DFT results

Within PBEsol, Ta3Ru2Al [P4/mmm] is found to have a C33 of 255.8 GPa, a C44 of 84.81 GPa, an isotropic Poisson ratio (VRH) of 0.318, a polycrystalline longitudinal sound velocity of 4.840 km/s, a S-wave velocity of the polycrystalline material of 2.498 km/s and a Debye temperature (elastic) of 330.6 K.